- asymmetric 96° (3 $\bar{2}$ 5)/($\bar{4}$ 1 $\bar{5}$) bicrystal boundary in NiSi (MnP prototype): r²SCAN (remark: a lower structure may exist) excess volume per area 0.15 Å, shortest Si-Si distance 2.47 Å, shortest Si-Ni distance 2.20 Å, shortest Ni-Ni distance 2.40 Å
- ~[0.34 -0.32 0.29] fault (initially a 1/2[1 $\bar{1}$ 1](1 2 1) APB) in IrAl (CsCl structure): r²SCAN (remark: it slid to another displacement vector as it relaxed) excess volume per area 0.29 Å, shortest Al-Al distance 2.69 Å, shortest Al-Ir distance 2.51 Å, shortest Ir-Ir distance 2.82 Å
- asymmetric 45° grain boundary (11 -2 -9 -8)/(-3 10 -7 -12) in hcp Ru: r²SCAN excess volume per area 0.31 Å, shortest Ru-Ru distance 2.33 Å
- 65° ($\bar{1}$ 1 $\bar{8}$)/(7 1 2) asymmetric grain boundary in C11b MoSi$_{2}$: r²SCAN excess volume per area 0.45 Å, shortest Si-Si distance 2.32 Å, shortest Si-Mo distance 2.43 Å, shortest Mo-Mo distance 3.05 Å